A surface Ru atom (bonded to H and 9 Ru; level with the adsorbate-free surface's top heavy atom; one of 4 alike) beside reacted SiH3(NMe2) (split into C2H6NSi (on Ru) and 3 × H (on Ru)) on adsorbate-free Ru (0001) facet (coverage 0.99 × 10¹⁴ cm⁻²) was studied in r2SCAN on r2SCAN+rVV10 geometries (remark: other products may be lower), where its ground-state QTAIM charge of Ru equals 0.01 e and its Bader atomic charge q(Ru) in the core-hole final state, hole charge counted equals -0.27 e.